{"compound": "Ta2MoN3", "space_group": "R32", "method": "HSE12s", "longitudinal wave speed cL in a polycrystal [km s⁻¹]": 7.247, "speed of sound (shear waves, polycrystal) [km s⁻¹]": 4.196, "Debye temperature derived from elastic moduli [K]": 636.4}
{"compound": "As1 In4 P1 Sb2", "space_group": "No. 82", "method": "PET-MAD-S 1.6 (machine-learned potential)", "min. optical phonon freq. at Γ (imag. as negative) [1/cm]": 48.30, "average lattice thermal conductivity at 300 K [W/(m K)]": 11.81, "basal-plane (⊥ c) lattice thermal conductivity at T = 300 K [W/(m K)]": 12.05, "c-axis lattice thermal conductivity at 300 K [W/(m K)]": 11.33, "average lattice thermal conductivity of the isotopically pure crystal at 300 K [W/(m K)]": 11.84}
{"compound": "Ti4NiAg", "space_group": "Cmmm", "method": "HSE06 hybrid DFT", "compression modulus [GPa]": 137}
{"compound": "Ac1 Br1 S1", "space_group": "No. 129", "method": "vdW-DF2", "Voigt–Reuss–Hill shear modulus [GPa]": 13.50, "E_VRH [GPa]": 36.73, "C11 [GPa]": 62.40, "C12 [GPa]": 49.63, "C13 [GPa]": 23.25}
{"compound": "In1 Mg1 Rh2", "space_group": "No. 166", "method": "r2SCAN meta-GGA", "mean density of states in a window of roughly ±0.4 eV centred on EF [states/eV per atom]": 0.342, "maximum phonon frequency at Γ (simulation cell) [1/cm]": 283.1}
{"compound": "Ba1 Ca1 O8 W2", "space_group": "No. 119", "method": "r²SCAN+rVV10", "cell volume per atom [Å³ per atom]": 17.0}
{"compound": "Au1 Ga6 La1", "space_group": "No. 123", "method": "DFT (PBEsol)", "mean density of states in a window of roughly ±0.2 eV centred on EF [states/eV per atom]": 0.271, "Voigt–Reuss–Hill shear modulus [GPa]": 39.76, "E_VRH [GPa]": 103.1, "C11 [GPa]": 123.1, "C12 [GPa]": 61.31, "C13 [GPa]": 62.18}
{"compound": "Al1 Ga2 Li3 O6", "space_group": "No. 12", "method": "r2SCAN meta-GGA", "effective mass of electrons [m_0]": 0.47}
{"compound": "Mo2SbP", "space_group": "Pmn21", "method": "AM05", "calculated band-gap energy [eV]": 0.00}
{"compound": "Na2SnTeO6", "space_group": "R3", "system": "-2% uniaxial strain along [0001]", "method": "DFT (PBEsol)", "static dielectric constant κ": 8.0}
{"compound": "I1 Li2 O6 Y1", "space_group": "No. 148", "system": "under an applied pressure of 8 GPa", "method": "r2SCAN meta-GGA", "remark": "without LO-TO splitting", "highest optical phonon frequency at Γ [1/cm]": 800}
{"compound": "Ag2 Au3 Zn1", "space_group": "No. 123", "method": "r2SCAN meta-GGA", "mean density of states in a window of roughly ±0.2 eV centred on EF [states/eV per atom]": 0.264}
{"compound": "Pt1 S2 Te2 Ti1", "space_group": "No. 156", "system": "constrained to the SnPtS₂Te₂ lattice", "method": "r²SCAN+rVV10", "remark": "doubtful: it relaxed to a cell whose proportions differ from the given one's by over 8%; without LO-TO splitting", "highest optical phonon frequency at Γ [1/cm]": 279}
{"compound": "N2 Na1 Ta1", "space_group": "No. 166", "system": "under an applied pressure of 2.5 GPa", "method": "r2SCAN meta-GGA", "volume change [%]": -1.732}
{"compound": "Cu1 F2 O2 Sr2", "space_group": "No. 139", "method": "BLYP", "calculated band-gap energy [eV]": 0.00}
{"compound": "rutile-type OsO₂", "system": "[110]–[001] shear strain: +1.8%", "method": "DFT (PBEsol)", "remark": "doubtful: the average over energy may be far from the value at the Fermi level itself, and can even change the other way", "mean density of states in a window of roughly ±0.2 eV centred on EF [states/eV per atom]": 0.512}